Computed values

According to rVV10, SnS2 in R-3m (+3% uniaxial strain along [1-100]) has a lowest optical phonon at the zone centre (negative if imaginary) of 25.04 cm⁻¹.
According to r²SCAN, Al1 Cu2 Si1 in No. 225 has a lowest optical phonon at the zone centre (negative if imaginary) of 85.33 cm⁻¹.